Computed values

Compound	Space group	Theory	Result
AcAl3	P63/mmc	Eliashberg theory (on r2SCAN's linear response, with PBEsol's spin-orbit correction)	Sommerfeld coefficient γ (r2SCAN, SOC-corrected where applicable) 4.59 mJ/(mol K²); anisotropic Migdal–Eliashberg critical temperature Tc (r²SCAN, SOC-corrected where applicable) 0.0 K; electron-phonon coupling parameter λel-ph 0.31; Tc (isotropic Migdal–Eliashberg) 0.0 K; product λ⟨ω²⟩ of EPC constant and mean square phonon frequency in r2SCAN, with any SOC correction 199 meV²; α²F-weighted log-average phonon energy from r2SCAN, including any correction for SOC 19.9 meV
Ba₄LaO₅	I4, tetragonal	r2SCAN with the coupling to phonons	Sommerfeld coefficient γ (r2SCAN, SOC-corrected where applicable) 6.68 mJ/(mol K²)